Calculated properties

formula  method  remark  result
amorphous Si41Al33Ta26 oxynitride with 7% N  a learned potential  -  density 3.876 g/cm³; number density 69.328 atoms/nm³; mean coordination of the cations 4.353
non-crystalline Si–Sb–Te–S (23 at.% Si, 5 at.% Sb, 10 at.% Te and 62 at.% S)  r2SCAN+rVV10  a learned potential made the glass  density 2.61 g/cm³